1. P2O5 (space group Fdd2): PBE+D3 E_f -1.81 eV/atom; vs expt.: formation enthalpy = -2.292 eV/atom (orthorhombic, 298 K)
2. gray antimony (Sb), +2% biaxial strain parallel to (0001): DFT-LDA calculated band gap 0.00 eV; vs expt.: unstrained Sb (amorphous): band gap = 0.1 eV
3. B27 TiSi, +1% uniaxial strain parallel to [001]: r²SCAN (remark: without LO-TO splitting) top zone-centre optical mode 462 cm^-1
4. SrTi2HfO6 (space group R32): SevenNet-0 (machine-learned potential) (remark: without LO-TO splitting) top zone-centre optical mode 639 cm^-1
5. AgCuPdSn (space group Pmm2): GGA-PBEsol density ρ 10.31 g/cm^3, mean nearest-neighbour distance 2.699 Å, lattice parameter a 4.589 Å, b-axis length 4.621 Å, unit cell dimension c 6.025 Å, mean distance between the palladium site and the 12 closest atoms 2.877 Å
6. dhcp Al, under +1.5% shear between [1-100] and [11-20]: GGA-PBE DOS within ~0.2 eV of E_F 0.406 states/eV per atom, Fermi velocity averaged over the Fermi surface 12.98 10⁵ m/s, E_strain 0.279 meV per atom, shear stress 0.367 GPa
7. Sr2Pd4As2SbP (space group P4mm), +1.6% biaxial strain parallel to (100): r²SCAN DOS within ~0.2 eV of E_F 0.421 states/eV per atom, E_strain 4.843 meV per atom, mean in-plane stress σ_∥ (positive = tensile) 2.436 GPa
8. Re3B (space group Cmcm), +2% uniaxial strain parallel to [100]: GGA-PBE DOS within ~0.2 eV of E_F 0.586 states/eV per atom, E_strain 6.694 meV per atom, stress along the uniaxial loading direction (positive for tension) 8.006 GPa